Simulation summary

| Crystal | System | Method | Remark | Log10 of the desorption rate constant in s⁻¹ (200 °C) | Log10 of the desorption rate constant in s⁻¹ (300 °C) | Log10 of the desorption rate constant in s⁻¹ (400 °C) |
|---|---|---|---|---|---|---|
| surface-bound SiI3OCH3 on silicon-terminated TaSi2(10-12) | - | detailed balance with unit sticking on optB88-vdW//rev-vdW-DF2 | the same calculation in rev-vdW-DF2 missed its lab check on binding energies | 10.5 | 11.8 | 12.6 |
| surface-bound SiFI3 on silicon-terminated Mo3Si(110) | - | detailed balance with unit sticking on RPBE//rev-vdW-DF2 | the same calculation in rev-vdW-DF2 missed its lab check on binding energies; some starts fell apart, so it may be short-lived | 9.7 | 11.0 | 11.9 |
| adsorbed cyclic C(CH2CH3)CH2CH2CH2CH on the NiSi(111) surface exposing both Ni and Si | - | detailed balance with unit sticking on r2SCAN+rVV10//rev-vdW-DF2 | the same calculation in rev-vdW-DF2 missed its lab check on binding energies | -0.2 | 3.1 | 5.4 |
| Si3H8/MoSi2(10-11) (hexagonal phase, Si termination) | - | detailed balance with unit sticking on optB88-vdW//rev-vdW-DF2 | the same calculation in rev-vdW-DF2 missed its lab check on binding energies | 10.1 | 11.1 | 11.8 |
| CpAl(N(CH3)2)2 on Al/Rh-terminated RhAl(110) | - | detailed balance with unit sticking on r2SCAN+rVV10//rev-vdW-DF2 | the same calculation in rev-vdW-DF2 missed its lab check on binding energies; some starts fell apart, so it may be short-lived | -13.1 | -7.0 | -2.7 |
| I adatom on Rh(111) | - | detailed balance with unit sticking on r2SCAN+rVV10//rev-vdW-DF2 | the same calculation in rev-vdW-DF2 missed its lab check on binding energies; the slab's lower magnetic state isn't used | -23.9 | -17.2 | -12.6 |
| EtCpH on Ir(111) | EtCpH: 1-ethylcyclopentadiene | detailed balance with unit sticking on optB88-vdW//rev-vdW-DF2 | the same calculation in rev-vdW-DF2 missed its lab check on binding energies | -6.4 | -1.9 | 1.2 |
| CH3OH adsorbed on the Al/Ir-terminated IrAl(110) surface | - | detailed balance with unit sticking on rev-vdW-DF2 | this method missed its lab check on binding energies | 8.5 | 9.8 | 10.6 |
| CO/W(110) adsorption system | - | detailed balance with unit sticking on rev-vdW-DF2 | this method missed its lab check on binding energies | -5.1 | -1.4 | 1.2 |
| Al(N(CH3)2)2Cp adsorbed on Al/Ni-terminated NiAl(110) | - | detailed balance with unit sticking on r2SCAN+rVV10//rev-vdW-DF2 | the same calculation in rev-vdW-DF2 missed its lab check on binding energies | -6.7 | -1.9 | 1.4 |
| surface-bound SiO on aluminum-terminated RuAl(100) | - | detailed balance with unit sticking on rev-vdW-DF2 | this method missed its lab check on binding energies | -9.4 | -4.9 | -1.7 |
| surface-bound C2H4 on aluminum-terminated Al3Ti(110) | - | detailed balance with unit sticking on rev-vdW-DF2 | this method missed its lab check on binding energies | 12.0 | 12.8 | 13.4 |
| CoI2/Co(0001) adsorption system | - | detailed balance with unit sticking on RPBE//rev-vdW-DF2 | the same calculation in rev-vdW-DF2 missed its lab check on binding energies | -8.7 | -4.2 | -1.1 |
| Ti(N(CH3)2)4 adsorbed on Si-terminated TiSi(210) (axes b < c < a) | - | detailed balance with unit sticking on optB88-vdW//rev-vdW-DF2 | the same calculation in rev-vdW-DF2 missed its lab check on binding energies; some starts fell apart, so it may be short-lived | 1.1 | 4.7 | 7.2 |
| NHNH adsorbed on Ru(0001) | - | detailed balance with unit sticking on RPBE//rev-vdW-DF2 | the same calculation in rev-vdW-DF2 missed its lab check on binding energies | 0.7 | 3.6 | 5.6 |
| SiBr2Cl2 adsorbate on a Si/Ti-terminated (131) slab of C54-type TiSi2 (bulk axes a < b < c) | - | detailed balance with unit sticking on r2SCAN+rVV10//rev-vdW-DF2 | the same calculation in rev-vdW-DF2 missed its lab check on binding energies; some starts fell apart, so it may be short-lived | 8.2 | 9.6 | 10.6 |
| CH3NH2 adsorbed on Hf/N-terminated HfN(100) | - | detailed balance with unit sticking on rev-vdW-DF2 | this method missed its lab check on binding energies; the program warned about an electronic state | 4.4 | 6.4 | 7.8 |
| HCHO* on Al-terminated θ-CuAl2(001) | - | detailed balance with unit sticking on RPBE//rev-vdW-DF2 | the same calculation in rev-vdW-DF2 missed its lab check on binding energies | -1.7 | 1.6 | 3.9 |
| SiH3I adsorbed on Si-terminated HfSi(210) (axes b < c < a) | - | detailed balance with unit sticking on rev-vdW-DF2 | this method missed its lab check on binding energies; some starts fell apart, so it may be short-lived | -3.8 | -0.3 | 2.2 |
| N2(ads) on β-Mo2N(001) (Mo/N-term.) | - | detailed balance with unit sticking on RPBE//rev-vdW-DF2 | the same calculation in rev-vdW-DF2 missed its lab check on binding energies | 11.4 | 12.3 | 12.9 |
| surface-bound CO on silicon-terminated Mo5Si3(110) | - | detailed balance with unit sticking on r2SCAN+rVV10//rev-vdW-DF2 | the same calculation in rev-vdW-DF2 missed its lab check on binding energies | -1.8 | 1.2 | 3.3 |
| SiCl2/Ni(111) adsorption system | - | detailed balance with unit sticking on RPBE//rev-vdW-DF2 | the same calculation in rev-vdW-DF2 missed its lab check on binding energies | -3.8 | -0.3 | 2.1 |
| Al(CH3)F2/Mo(111) adsorption system | - | detailed balance with unit sticking on rev-vdW-DF2 | this method missed its lab check on binding energies | -13.5 | -8.0 | -4.2 |
| CH3CH2CH3 adsorbed on CsCl-type RuSi(110) with Ru/Si termination | - | detailed balance with unit sticking on r2SCAN+rVV10//rev-vdW-DF2 | the same calculation in rev-vdW-DF2 missed its lab check on binding energies | 11.0 | 11.7 | 12.1 |